r2SCAN+rVV10 run on Rb2Te2 in Pbam finished: electron density-of-states effective mass = 2.7 m_e, 300 K effective density of conduction-band states N_C = 1.1e+20 cm^-3, energy distance from the lowest conduction band to the next = 0.00 eV, m_h* = 0.67 m_e, density-of-states mass m_d* for holes = 0.79 m_e, 300 K effective density of valence-band states N_V = 1.8e+19 cm^-3
r2SCAN+U run on CaV2HP3O12 in P21/c finished: electron density-of-states effective mass = 11 m_e, 300 K effective density of conduction-band states N_C = 9.7e+20 cm^-3, energy of the next same-spin conduction band above the lowest conduction band = 0.00 eV, m_h* = 21 m_e, density-of-states mass m_d* for holes = 13 m_e, 300 K effective density of valence-band states N_V = 1.2e+21 cm^-3
r2SCAN+rVV10 run on PtBr3 in R-3 finished: electron density-of-states effective mass = 3.5 m_e, 300 K effective density of conduction-band states N_C = 1.6e+20 cm^-3, energy distance from the lowest conduction band to the next = 0.10 eV, m_h* = 12 m_e, density-of-states mass m_d* for holes = 11 m_e, 300 K effective density of valence-band states N_V = 9.2e+20 cm^-3
r2SCAN run on PdNaRbF6 in P312 finished: electron density-of-states effective mass = 25 m_e, 300 K effective density of conduction-band states N_C = 3.2e+21 cm^-3, energy distance from the lowest conduction band to the next = 0.00 eV, m_h* = 21 m_e, density-of-states mass m_d* for holes = 29 m_e, 300 K effective density of valence-band states N_V = 3.8e+21 cm^-3